Computed values

[Ru(C3H4N2)2(OH)(H2O)3]2+ in water, octahedral, doublet, ligand bound by 2 ring N, protonated at ring N ×2; ligand, in any protonation state: imidazole | ωB97M-V/SMD//B3LYP-D4 with 12 explicit outer waters | sum of IAO charges on the outer-shell water molecules 0.43 e
[LaCl2(OH)(H2O)4] in aqueous solution, pentagonal bipyramid, 2S+1 = 1 | ωB97M-V/SMD//B3LYP-D4 with 12 explicit outer waters | sum of IAO charges on the outer-shell water molecules 0.02 e
[Ag(C2H8N2)(OH)] in aqueous solution, T-shaped, singlet, ligand bound by 2 amine N; ligand, in any protonation state: ethylenediamine | ωB97M-V/SMD//B3LYP-D4 with 12 explicit outer waters | sum of IAO charges on the outer-shell water molecules -0.19 e
[Fe(C6H19N4)(OH)(H2O)2]³⁺(aq), octahedral, sextet, ligand bound by 3 amine N, protonated at amine N; ligand, in any protonation state: triethylenetetramine | ωB97M-V/SMD//B3LYP-D4 with 12 explicit outer waters | sum of IAO charges on the outer-shell water molecules 0.44 e